First-principles data

HfNb2VO8 (Cmmm), N substituting for O (next to 1 Hf and 2 Nb), 1 in 16; r2SCAN meta-GGA; lattice constant a: 6.660 Å; lattice constant b: 6.786 Å; lattice constant c: 6.212 Å; mean distance from the doped site to its 3 nearest neighbours: 1.999 Å; change in volume per atom: 0.757 %
CuZr4C2 (Cmcm, #63), neutral boron at an interstitial site (B_i), 28 atoms per supercell; rev-vdW-DF2; density of states within about 0.4 eV of the Fermi level: 0.607 states/eV per atom
Bi2Mn2Ba (100) (I4/mmm, #139), slab thickness = 6.8 Å; HSE06 hybrid DFT (remark: not the ground state); magnetic moment: 1.55 μB per atom
AuSrBa2 (P4/mmm, #123), lanthanum replacing barium (LaBa), site fraction 1/16; r2SCAN+D4; substitution energy: 0.21 eV
Zn6S5Te (R3, #146), phosphorus replacing sulfur (PS) (site 3 of 3), site fraction 1/20; HSE12s (remark: doubtful); net spin moment of the cell: 1 μB
Mn7FeAl8 (Fd-3m), far pair; GGA-PBEsol; density of states within about 0.4 eV of the Fermi level: 0.903 states/eV per atom; spin polarisation near the Fermi level: -67.14 %; net spin moment of the cell: 26.81 μB; largest spin moment on one atom: 2.246 μB; interaction energy of the pair (negative for attraction): 0.139 eV
K2FeO6I (Fm-3m), neutral O vacancy, 40-atom cell; PBEsol+SOC (remark: not the ground state; doubtful: the moment doesn't fit the electron count, so bands are partly filled on this k-mesh); net spin moment of the cell: 19.59 μB; largest spin moment on one atom: 3.875 μB; largest orbital moment on one atom, in size: 0.028 μB
InZrSc2 (100) (I4/mmm, #139), slab thickness = 13.1 Å; HSE06 hybrid DFT; work function: 3.47 eV
AgAuCaSr (F-43m, #216); MACE-MPA-0 (machine-learned potential); formation energy: -0.52 eV per atom
ZnIr4Fe (110) (P4/mmm, #123), slab thickness = 7.6 Å; GGA-PBEsol (remark: not the ground state); mean distance to the nearest neighbour: 2.569 Å; distance between the film's outermost nuclei: 6.091 Å; shortest distance between two atoms: 2.527 Å
MnNa2Br2Cl2 (Pmm2, #25); HSE06 hybrid DFT; formation energy: -1.70 eV per atom
PtPdCaGe2 (100) (I-4m2, #119), slab thickness = 8.6 Å; GGA-PBEsol; work function: 4.05 eV